Simulation summary

V$_2$Al$_5$Ge$_5$ in No. 63, r2SCAN cell and atomic positions, with b > c > a; r2SCAN + Boltzmann transport with a constant mean free path (remark: not checked against measurements); three-axis-averaged transverse orbital Δρ/ρ(0) at Bℓ = 100 T nm (ℓ the mean free path) 2.3 %; three-axis-averaged transverse orbital Δρ/ρ(0) at Bℓ = 1000 T nm (ℓ the mean free path) 57 %; ordinary (orbital) longitudinal magnetoresistance averaged over three axes at a field–mean-free-path product of 100 T nm 0.70 %; ordinary (orbital) longitudinal magnetoresistance averaged over three axes at a field–mean-free-path product of 1000 T nm 12 %
CsAuCl3 in Pm-3m, r2SCAN structure; LAK + Boltzmann transport with a constant mean free path (remark: not checked against measurements; without dispersion, so weakly bound layers or chains may lie too far apart); three-axis-averaged transverse orbital Δρ/ρ(0) at Bℓ = 100 T nm (ℓ the mean free path) 0.47 %; three-axis-averaged transverse orbital Δρ/ρ(0) at Bℓ = 1000 T nm (ℓ the mean free path) 21 %; ordinary (orbital) longitudinal magnetoresistance averaged over three axes at a field–mean-free-path product of 100 T nm 0.17 %; ordinary (orbital) longitudinal magnetoresistance averaged over three axes at a field–mean-free-path product of 1000 T nm 2.9 %
PdSn$_4$ in No. 68, r2SCAN-optimized geometry with lattice parameters c < a < b; LAK + Boltzmann transport with a constant mean free path (remark: not checked against measurements); three-axis-averaged transverse orbital Δρ/ρ(0) at Bℓ = 100 T nm (ℓ the mean free path) 6.0 %; three-axis-averaged transverse orbital Δρ/ρ(0) at Bℓ = 1000 T nm (ℓ the mean free path) 140 %; ordinary (orbital) longitudinal magnetoresistance averaged over three axes at a field–mean-free-path product of 100 T nm 2.3 %; ordinary (orbital) longitudinal magnetoresistance averaged over three axes at a field–mean-free-path product of 1000 T nm 30 %
ReAl12 in Im-3, r2SCAN structure; r2SCAN + Boltzmann transport with a constant mean free path (remark: not checked against measurements); three-axis-averaged transverse orbital Δρ/ρ(0) at Bℓ = 100 T nm (ℓ the mean free path) 2.6 %; three-axis-averaged transverse orbital Δρ/ρ(0) at Bℓ = 1000 T nm (ℓ the mean free path) 39 %; ordinary (orbital) longitudinal magnetoresistance averaged over three axes at a field–mean-free-path product of 100 T nm 1.5 %; ordinary (orbital) longitudinal magnetoresistance averaged over three axes at a field–mean-free-path product of 1000 T nm 31 %
LaPt in No. 63, r2SCAN cell and atomic positions, with b > c > a; LAK + Boltzmann transport with a constant mean free path (remark: not checked against measurements); three-axis-averaged transverse orbital Δρ/ρ(0) at Bℓ = 100 T nm (ℓ the mean free path) 1.5 %; three-axis-averaged transverse orbital Δρ/ρ(0) at Bℓ = 1000 T nm (ℓ the mean free path) 31 %; ordinary (orbital) longitudinal magnetoresistance averaged over three axes at a field–mean-free-path product of 100 T nm 0.75 %; ordinary (orbital) longitudinal magnetoresistance averaged over three axes at a field–mean-free-path product of 1000 T nm 16 %
Li$_2$In in No. 63, r2SCAN-optimized geometry with lattice parameters c < a < b; PBEsol + Boltzmann transport with a constant mean free path (remark: not checked against measurements); three-axis-averaged transverse orbital Δρ/ρ(0) at Bℓ = 100 T nm (ℓ the mean free path) 1.8 %; three-axis-averaged transverse orbital Δρ/ρ(0) at Bℓ = 1000 T nm (ℓ the mean free path) 36 %; ordinary (orbital) longitudinal magnetoresistance averaged over three axes at a field–mean-free-path product of 100 T nm 0.47 %; ordinary (orbital) longitudinal magnetoresistance averaged over three axes at a field–mean-free-path product of 1000 T nm 12 %
La$_2$Ru$_3$Ge$_5$ in No. 72, r2SCAN-optimized geometry with lattice parameters c < a < b; r2SCAN + Boltzmann transport with a constant mean free path (remark: not checked against measurements); three-axis-averaged transverse orbital Δρ/ρ(0) at Bℓ = 100 T nm (ℓ the mean free path) 6.6 %; three-axis-averaged transverse orbital Δρ/ρ(0) at Bℓ = 1000 T nm (ℓ the mean free path) 160 %; ordinary (orbital) longitudinal magnetoresistance averaged over three axes at a field–mean-free-path product of 100 T nm 2.8 %; ordinary (orbital) longitudinal magnetoresistance averaged over three axes at a field–mean-free-path product of 1000 T nm 30 %
Sc$_3$Ni$_2$Si$_3$ in No. 63, r²SCAN geometry, a < b < c setting; HSE06 + Boltzmann transport with a constant mean free path (remark: not checked against measurements); three-axis-averaged transverse orbital Δρ/ρ(0) at Bℓ = 100 T nm (ℓ the mean free path) 0.49 %; three-axis-averaged transverse orbital Δρ/ρ(0) at Bℓ = 1000 T nm (ℓ the mean free path) 17 %; ordinary (orbital) longitudinal magnetoresistance averaged over three axes at a field–mean-free-path product of 100 T nm 0.16 %; ordinary (orbital) longitudinal magnetoresistance averaged over three axes at a field–mean-free-path product of 1000 T nm 3.9 %
ScPtZn in No. 63, r2SCAN cell and atomic positions, with b > c > a; PBEsol + Boltzmann transport with a constant mean free path (remark: not checked against measurements); three-axis-averaged transverse orbital Δρ/ρ(0) at Bℓ = 100 T nm (ℓ the mean free path) 1.7 %; three-axis-averaged transverse orbital Δρ/ρ(0) at Bℓ = 1000 T nm (ℓ the mean free path) 37 %; ordinary (orbital) longitudinal magnetoresistance averaged over three axes at a field–mean-free-path product of 100 T nm 0.73 %; ordinary (orbital) longitudinal magnetoresistance averaged over three axes at a field–mean-free-path product of 1000 T nm 19 %
tetragonal Mo2B in I4/mcm, r2SCAN structure; PBEsol + Boltzmann transport with a constant mean free path (remark: not checked against measurements; the lattice has imaginary phonons at 295 K in one or more functionals); three-axis-averaged transverse orbital Δρ/ρ(0) at Bℓ = 100 T nm (ℓ the mean free path) 1.9 %; three-axis-averaged transverse orbital Δρ/ρ(0) at Bℓ = 1000 T nm (ℓ the mean free path) 44 %; ordinary (orbital) longitudinal magnetoresistance averaged over three axes at a field–mean-free-path product of 100 T nm 0.84 %; ordinary (orbital) longitudinal magnetoresistance averaged over three axes at a field–mean-free-path product of 1000 T nm 17 %
CaCu$_2$Sn$_2$ in No. 12, r2SCAN-optimized geometry with lattice parameters b < c < a; HSE06 + Boltzmann transport with a constant mean free path (remark: not checked against measurements); three-axis-averaged transverse orbital Δρ/ρ(0) at Bℓ = 100 T nm (ℓ the mean free path) 1.2 %; three-axis-averaged transverse orbital Δρ/ρ(0) at Bℓ = 1000 T nm (ℓ the mean free path) 33 %; ordinary (orbital) longitudinal magnetoresistance averaged over three axes at a field–mean-free-path product of 100 T nm 0.49 %; ordinary (orbital) longitudinal magnetoresistance averaged over three axes at a field–mean-free-path product of 1000 T nm 14 %
Sr5Sn3 in I4/mcm, r2SCAN structure; r2SCAN + SOC + Boltzmann transport with a constant mean free path (remark: not checked against measurements; the structure isn't fully relaxed; its Fermi surface is small, so slight doping could change this greatly); three-axis-averaged transverse orbital Δρ/ρ(0) at Bℓ = 100 T nm (ℓ the mean free path) 3.3 %; three-axis-averaged transverse orbital Δρ/ρ(0) at Bℓ = 1000 T nm (ℓ the mean free path) 130 %; ordinary (orbital) longitudinal magnetoresistance averaged over three axes at a field–mean-free-path product of 100 T nm 0.43 %; ordinary (orbital) longitudinal magnetoresistance averaged over three axes at a field–mean-free-path product of 1000 T nm 5.0 %
MnP-type PdGe in Pnma, r2SCAN structure, axes b < a < c; LAK + Boltzmann transport with a constant mean free path (remark: not checked against measurements); three-axis-averaged transverse orbital Δρ/ρ(0) at Bℓ = 100 T nm (ℓ the mean free path) 1.3 %; three-axis-averaged transverse orbital Δρ/ρ(0) at Bℓ = 1000 T nm (ℓ the mean free path) 32 %; ordinary (orbital) longitudinal magnetoresistance averaged over three axes at a field–mean-free-path product of 100 T nm 0.53 %; ordinary (orbital) longitudinal magnetoresistance averaged over three axes at a field–mean-free-path product of 1000 T nm 11 %
L21 Ni$_2$CuSb, DFT-r2SCAN optimised crystal structure; r2SCAN + Boltzmann transport with a constant mean free path (remark: not checked against measurements; the lattice has imaginary phonons at 295 K in one or more functionals); three-axis-averaged transverse orbital Δρ/ρ(0) at Bℓ = 100 T nm (ℓ the mean free path) 0.43 %; three-axis-averaged transverse orbital Δρ/ρ(0) at Bℓ = 1000 T nm (ℓ the mean free path) 14 %; ordinary (orbital) longitudinal magnetoresistance averaged over three axes at a field–mean-free-path product of 100 T nm 0.18 %; ordinary (orbital) longitudinal magnetoresistance averaged over three axes at a field–mean-free-path product of 1000 T nm 7.0 %
Zr$_2$Ir in No. 140, DFT-r2SCAN optimised crystal structure; LAK + Boltzmann transport with a constant mean free path (remark: not checked against measurements; the lattice has imaginary phonons at 295 K in one or more functionals); three-axis-averaged transverse orbital Δρ/ρ(0) at Bℓ = 100 T nm (ℓ the mean free path) 1.8 %; three-axis-averaged transverse orbital Δρ/ρ(0) at Bℓ = 1000 T nm (ℓ the mean free path) 45 %; ordinary (orbital) longitudinal magnetoresistance averaged over three axes at a field–mean-free-path product of 100 T nm 0.86 %; ordinary (orbital) longitudinal magnetoresistance averaged over three axes at a field–mean-free-path product of 1000 T nm 14 %
ZrRhP in No. 62, r2SCAN-relaxed structure, b < a < c; r2SCAN + SOC + Boltzmann transport with a constant mean free path (remark: not checked against measurements; its Fermi surface is small, so slight doping could change this greatly); three-axis-averaged transverse orbital Δρ/ρ(0) at Bℓ = 100 T nm (ℓ the mean free path) 6.7 %; three-axis-averaged transverse orbital Δρ/ρ(0) at Bℓ = 1000 T nm (ℓ the mean free path) 280 %; ordinary (orbital) longitudinal magnetoresistance averaged over three axes at a field–mean-free-path product of 100 T nm 1.2 %; ordinary (orbital) longitudinal magnetoresistance averaged over three axes at a field–mean-free-path product of 1000 T nm 16 %